Simulation summary

When a 2D sheet of ZrS$_2$ (zirconium disulphide) (uniaxial ε = -0.75% along the shortest lattice translation) is calculated with SCAN, the conduction band minimum below the vacuum level is 5.3 eV.
We ran DFT (PBEsol) on Ti3Sn in Pm-3m (remark: without LO-TO splitting) and found that its highest phonon wavenumber at q = 0 (without LO–TO splitting) is 240 cm-1.